Y2NiGa (P21/m), compare: elements by RPBE → volume in RPBE 22.79 Å³ per atom, formation energy in RPBE -0.513 eV per atom
InSb2Te4 (R-3m), compare: mixture by RPBE → volume in RPBE 39.86 Å³ per atom, formation energy in RPBE -0.154 eV per atom